According to r2SCAN+rVV10, ScHCl [R-3m] (remark: metallic, and in good metals electrons carry most of the heat) has a ratio of bulk modulus to shear modulus of 1.78, a longitudinal sound velocity v$_{L}$ of 4.91 km/s, a transverse sound velocity of 2.78 km/s, an average acoustic velocity of 3.09 km/s, a Debye temperature T$_{D}$ of 371 K and a minimal lattice thermal conductivity (k$_{min}$) of 0.95 W m⁻¹ K⁻¹.
According to r2SCAN+rVV10, C$_{4}$H$_{16}$Br$_{3}$CeO$_{4}$ [P$\bar{1}$] has a ratio of bulk modulus to shear modulus of 2.63, a longitudinal sound velocity v$_{L}$ of 2.89 km/s, a transverse sound velocity of 1.45 km/s, an average acoustic velocity of 1.63 km/s, a Debye temperature T$_{D}$ of 213 K and a minimal lattice thermal conductivity (k$_{min}$) of 0.62 W m⁻¹ K⁻¹.
At the DFT (r2SCAN) level, La$_{6}$Mg$_{23}$Ru [Fm$\bar{3}$m] (remark: metallic, and in good metals electrons carry most of the heat) shows a ratio of bulk modulus to shear modulus of 1.70, a longitudinal sound velocity v$_{L}$ of 4.72 km/s, a transverse sound velocity of 2.71 km/s, an average acoustic velocity of 3.01 km/s, a Debye temperature T$_{D}$ of 302 K and a minimal lattice thermal conductivity (k$_{min}$) of 0.64 W m⁻¹ K⁻¹.
At the DFT (r2SCAN) level, Hf$_{2}$ZnAl$_{3}$ [R$\bar{3}$m] (remark: metallic, and in good metals electrons carry most of the heat) shows a ratio of bulk modulus to shear modulus of 1.20, a longitudinal sound velocity v$_{L}$ of 5.70 km/s, a transverse sound velocity of 3.58 km/s, an average acoustic velocity of 3.94 km/s, a Debye temperature T$_{D}$ of 459 K and a minimal lattice thermal conductivity (k$_{min}$) of 1.1 W m⁻¹ K⁻¹.